| Crystal | Symmetry | System | Functional | Remark | Result |
|---|---|---|---|---|---|
| ScGaAlN3 | I4mm, #107 | under an applied pressure of 4 GPa | r2SCAN | - | a-axis length 3.038 angstrom; lattice parameter c 12.58 angstrom; density 5.253 g cm⁻³; average distance from each atom to its closest neighbor 2.021 angstrom; shortest Sc–neighbor distance in the first coordination shell 2.149 angstrom; maximum distance from Sc to its first-shell neighbors 2.193 angstrom |
| bismuth oxytelluride | I4/mmm, #139 | - | r2SCAN | without LO-TO splitting | top zone-centre optical mode 395 cm⁻¹ |
| MoN | P63/mmc | at 4.5 GPa | r2SCAN | - | volume change -1.180 % |
| Pb2Sn2HgTe5 | Cm | - | r2SCANh | - | calculated minimum vertical band gap 0.858 eV |
| BiPTe2I2 | Pm | - | PET-OMat-S+D3(BJ) (machine-learned potential) | - | bulk elastic modulus 19 GPa |
| BaNbP2O8 | C2/m, #12 | - | LDA | doubtful: a missing or small moment may come from starting with too little spin, or none | DOS within ~0.4 eV of EF 0.530 states/eV per atom |
| Zn2SiGePAs3 | P1, #1 | - | mBJ | doubtful | conduction-band effective mass 0.22 m_0 |
| GeTiO3 | R-3, #148 | - | r2SCAN | - | average volume per atom 14 Å³ per atom |
| La2Y2PSbBi2 | P2/m | - | vdW-DF-cx | - | calculated band gap 0.0 eV |
| Ti3S3Se2Te | R3 | - | rVV10 | - | average volume per atom 22 Å³ per atom |
| Mg2Cd2Zn2Se5S | C2 | - | r2SCAN | - | a-axis length 5.851 angstrom; b 17.70 angstrom; lattice parameter c 5.850 angstrom; density 4.556 g cm⁻³; average distance from each atom to its closest neighbor 2.492 angstrom; cell angle beta (conventional cell) 90.10 degrees |
| MgSbSe2I | C2/m | - | PBEsol | - | formation energy per atom -0.8 eV per atom |
| RhSb | P213, #198 | - | PBEsol | - | formation energy per atom -0.3 eV per atom |
| Zn2AlBiO6 | R3 | -3% biaxial strain in the (11-20) plane, other dimensions held | r2SCAN | - | ε(0) 13 |
| CaYSe2 | P4/mmm, #123 | - | revTPSS | - | DOS within ~0.2 eV of EF 0.309 states/eV per atom; average vF 7.734 10⁵ m/s |
| Sb3Al2N5 | I-4m2, #119 | keeping the In3Al2N5 lattice | SCAN | - | DOS within ~0.2 eV of EF 0.358 states/eV per atom |
| Nb2CuGe | P4/mmm, #123 | - | r2SCAN+SOC | - | DOS within ~0.2 eV of EF 0.390 states/eV per atom |
| GdSeF | P4/nmm, #129 | - | PBEsol | - | conduction-band effective mass 1.27 m_0 |
| Mg3Hg3Se5Te | P3m1, #156 | - | revTPSS | doubtful: it includes the strain energy of another functional's geometry | formation energy per atom -0.7 eV per atom |
| Ga3AlPAs3 | Amm2 | - | r2SCAN | - | calculated band gap 1.4 eV |
| AlBN2 | R3m, #160 | - | r2SCAN | doubtful | c-axis κ_lat at 300 K 34.35 W m-1 K-1 |
| ordered Cs0.75Rb0.25Br | Cmmm, #65 | - | LDA | - | calculated band gap 4.0 eV |
| Sc3NiZn2 | P4/mmm | - | HSE06 | - | calculated band gap 0.0 eV |
| MoSiGe | P3212, #153 | - | LAK | doubtful: the gap is so narrow that the bands may be inverted | conduction-band effective mass 0.46 m_0 |
| 10H-zinc sulfide | - | biaxial ε∥ = -1.6%, (0001) plane | r2SCAN | - | lattice strain Δd/d0 of the (0001) planes 1.006 % |
| RbCsMgBr4 | I4mm, #107 | - | r2SCAN | - | average volume per atom 36 Å³ per atom |
| Cs2PdS2 | Immm, #71 | - | PBEsol | without LO-TO splitting | top zone-centre optical mode 315 cm⁻¹ |
| Li3H3I2ClBr3 | Cm, #8 | under biaxial strain of +1% in the (001) plane, other dimensions fixed | r2SCAN | without LO-TO splitting | top zone-centre optical mode 2757 cm⁻¹ |
| RbLiCdF6 | P312 | - | WC | - | average volume per atom 17 Å³ per atom |
| In4Sn | C2/m, #12 | biaxial ε∥ = +0.75%, (001) plane | PET-OMat-S (machine-learned potential) | - | total energy per atom referenced to zero strain 0.351 meV per atom; mean in-plane stress σ∥ (positive = tensile) 0.268 GPa |
| TaNbCu3Ru3 | P4mm, #99 | keeping the TaNbCu3Al3 lattice | PET-OMAD-S (machine-learned potential) | without LO-TO splitting | top zone-centre optical mode 210 cm⁻¹ |
| LuAu2In2 | I4/mmm | on the lattice of LaAu2In2 | HSE06 | - | calculated band gap 0.0 eV |